DFT results

Rb5UTe5 [C2/m]
functional: r²SCAN+rVV10
magnitude of ms(U) with SOC: 1.60 μ_B

Rb3Ce2PuTe6 [C2/m]
functional: r²SCAN+rVV10
magnitude of ms(Ce) with SOC: 1.02 μ_B
magnitude of ms(Pu) with SOC: 4.79 μ_B
total ms (with SOC): 2.87 μB per formula unit